| Crystal | Case | Method | Calculated minimum direct band gap [eV] |
|---|---|---|---|
| HfSe2 | 2D slab, two layers, turned 180°, Se over Hf | revTPSS | 1.439 |
| ZrS2 | 2D slab, two layers, turned 180°, S over Zr | LDA+SOC | 1.457 |
| CdBr2 | sheet, two layers, parallel, Br over Cd | HSE06 hybrid DFT | 4.263 |
| WS2 | 2D slab, two layers, parallel, S over W | rev-vdW-DF2 | 1.822 |
| SnSSe | 2D slab, two layers, parallel, Se over Sn | PBE0@PBE | 2.481 |
| ZrSSe | 2D slab, two layers, turned 180°, Se over S | r2SCAN meta-GGA | 1.398 |
| BN | sheet, two layers, turned 180°, N over a hollow | r²SCAN+rVV10 | 4.787 |
| SnS2 | 2D slab, two layers, turned 180°, S over Sn | HSE06 hybrid DFT | 2.526 |